First-principles data

Task: estimate the r²SCAN+U result for MgCrF6 (R-3) (remark: not an altermagnet).
Answer: spin polarisation of the current along its most favourable direction 0.00 %, maximum altermagnetic spin splitting 0.00 eV and avg. altermagnetic splitting ΔE_avg 0.000 eV

Q: What does r²SCAN+U give for Ba2CeMnO5 (Cmc2_1) (remark: not an altermagnet)?
A: The spin polarisation of the current along its most favourable direction is 0.00 %, the maximum altermagnetic spin splitting is 0.00 eV and the avg. altermagnetic splitting ΔE_avg is 0.000 eV.

Task: estimate the r2SCAN result for tricobalt carbide (Co3C) (Pnma) (remark: not an altermagnet).
Answer: spin polarisation of the current along its most favourable direction 0.00 %, maximum altermagnetic spin splitting 0.00 eV and avg. altermagnetic splitting ΔE_avg 0.000 eV

Q: What does r2SCAN give for Mn2V3O8 (C2/m) (remark: not an altermagnet)?
A: The spin polarisation of the current along its most favourable direction is 0.00 %, the maximum altermagnetic spin splitting is 0.00 eV and the avg. altermagnetic splitting ΔE_avg is 0.000 eV.

Task: estimate the r2SCAN result for GdUSe4 (Imm2) (remark: not an altermagnet).
Answer: spin polarisation of the current along its most favourable direction 0.00 %, maximum altermagnetic spin splitting 0.00 eV and avg. altermagnetic splitting ΔE_avg 0.000 eV

Task: estimate the r2SCAN result for nickel orthosilicate (Ni2SiO4) (Fd-3m) (remark: not an altermagnet).
Answer: spin polarisation of the current along its most favourable direction 0.00 %, maximum altermagnetic spin splitting 0.00 eV and avg. altermagnetic splitting ΔE_avg 0.000 eV

Task: estimate the r²SCAN+U result for alpha-copper(II) orthovanadate (remark: not an altermagnet).
Answer: spin polarisation of the current along its most favourable direction 0.00 %, maximum altermagnetic spin splitting 0.00 eV and avg. altermagnetic splitting ΔE_avg 0.000 eV

Task: estimate the r²SCAN+U result for CuZnP2O7 (C2) (remark: not an altermagnet).
Answer: spin polarisation of the current along its most favourable direction 0.00 %, maximum altermagnetic spin splitting 0.00 eV and avg. altermagnetic splitting ΔE_avg 0.000 eV

Task: estimate the r2SCAN result for Ba4Fe4O11 (P1) (remark: not an altermagnet).
Answer: spin polarisation of the current along its most favourable direction 0.00 %, maximum altermagnetic spin splitting 0.00 eV and avg. altermagnetic splitting ΔE_avg 0.000 eV

Task: estimate the r²SCAN+U result for CrTi2O5 (P-1) (remark: not an altermagnet).
Answer: spin polarisation of the current along its most favourable direction 0.00 %, maximum altermagnetic spin splitting 0.00 eV and avg. altermagnetic splitting ΔE_avg 0.000 eV

Task: estimate the r2SCAN result for CaGdO2 (I41/amd) (remark: not an altermagnet).
Answer: spin polarisation of the current along its most favourable direction 0.00 %, maximum altermagnetic spin splitting 0.00 eV and avg. altermagnetic splitting ΔE_avg 0.000 eV

Task: estimate the r2SCAN result for Gd2O2Te (I4/mmm) (remark: not an altermagnet).
Answer: spin polarisation of the current along its most favourable direction 0.00 %, maximum altermagnetic spin splitting 0.00 eV and avg. altermagnetic splitting ΔE_avg 0.000 eV

Q: What does r2SCAN give for FeCoB (Fmmm) (remark: not an altermagnet)?
A: The spin polarisation of the current along its most favourable direction is 0.00 %, the maximum altermagnetic spin splitting is 0.00 eV and the avg. altermagnetic splitting ΔE_avg is 0.000 eV.

Q: What does r²SCAN+U give for SrMn2F6 (P-31m) (remark: not an altermagnet)?
A: The spin polarisation of the current along its most favourable direction is 0.00 %, the maximum altermagnetic spin splitting is 0.00 eV and the avg. altermagnetic splitting ΔE_avg is 0.000 eV.

Task: estimate the r2SCAN result for antiperovskite Mn4N (Pm-3m) (remark: not an altermagnet).
Answer: spin polarisation of the current along its most favourable direction 0.00 %, maximum altermagnetic spin splitting 0.00 eV and avg. altermagnetic splitting ΔE_avg 0.000 eV

Task: estimate the r2SCAN result for Co3Ni (P6_3/mmc) (remark: not an altermagnet).
Answer: spin polarisation of the current along its most favourable direction 0.00 %, maximum altermagnetic spin splitting 0.00 eV and avg. altermagnetic splitting ΔE_avg 0.000 eV

Q: What does r2SCAN give for Co2FeAl (Fm-3m) (remark: not an altermagnet)?
A: The spin polarisation of the current along its most favourable direction is 0.00 %, the maximum altermagnetic spin splitting is 0.00 eV and the avg. altermagnetic splitting ΔE_avg is 0.000 eV.

Task: estimate the r²SCAN+U+rVV10 result for cobalt pyrophosphate (Co2P2O7) (C2/m) (remark: not an altermagnet).
Answer: spin polarisation of the current along its most favourable direction 0.00 %, maximum altermagnetic spin splitting 0.00 eV and avg. altermagnetic splitting ΔE_avg 0.000 eV

Q: What does r2SCAN give for Mn2In2O7 (Fd-3m) (remark: not an altermagnet)?
A: The spin polarisation of the current along its most favourable direction is 0.00 %, the maximum altermagnetic spin splitting is 0.00 eV and the avg. altermagnetic splitting ΔE_avg is 0.000 eV.

Task: estimate the r2SCAN result for D019 Co3Pt (remark: not an altermagnet).
Answer: spin polarisation of the current along its most favourable direction 0.00 %, maximum altermagnetic spin splitting 0.00 eV and avg. altermagnetic splitting ΔE_avg 0.000 eV

Task: estimate the r2SCAN result for SmCu4Hg (F-43m) (remark: not an altermagnet).
Answer: spin polarisation of the current along its most favourable direction 0.00 %, maximum altermagnetic spin splitting 0.00 eV and avg. altermagnetic splitting ΔE_avg 0.000 eV

Q: What does r²SCAN+U give for Ni4O(PO4)2 (P21/c) (remark: not an altermagnet)?
A: The spin polarisation of the current along its most favourable direction is 0.00 %, the maximum altermagnetic spin splitting is 0.00 eV and the avg. altermagnetic splitting ΔE_avg is 0.000 eV.

Q: What does r2SCAN give for HfFeAl (Amm2) (remark: not an altermagnet)?
A: The spin polarisation of the current along its most favourable direction is 0.00 %, the maximum altermagnetic spin splitting is 0.00 eV and the avg. altermagnetic splitting ΔE_avg is 0.000 eV.

Task: estimate the r2SCAN result for MnGa4O8 (C2/m) (remark: not an altermagnet).
Answer: spin polarisation of the current along its most favourable direction 0.00 %, maximum altermagnetic spin splitting 0.00 eV and avg. altermagnetic splitting ΔE_avg 0.000 eV